DFT results

Sn2Si2CGe3 in #38
functional: DFT-r2SCAN
cell volume per atom: 21.5 Å3/atom

AlMgCa in #189
functional: TM
remark: doubtful
DOS near EF (about ±0.2 eV): 0.539 states/eV per atom

GaV in #63
functional: DFT-PBEsol
lowest zone-center optical phonon frequency (negative if imaginary): 38.13 1/cm

GaZr6Si in #200
functional: DFT-PBEsol
remark: doubtful
room-temperature resistivity: 89.5 μΩ·cm

Rh3AsP in I212121
functional: PET-OMat-S (machine-learned potential)
remark: without LO-TO splitting
top zone-centre optical mode: 372 1/cm

InSnSb in F-43m, on the lattice of InSnBi
functional: DFT (LDA)
lowest zone-center optical phonon frequency (negative if imaginary): 66.61 1/cm

Ag2CaSiSTe3 in #8
functional: DFT-PBEsol
E_form: -0.49 eV per atom

ordered Mg0.5Zn0.5GeAs2 in #82
functional: DFT (LDA)
polycrystalline transverse sound velocity: 2.583 km/s
ΘD (elastic): 301.5 K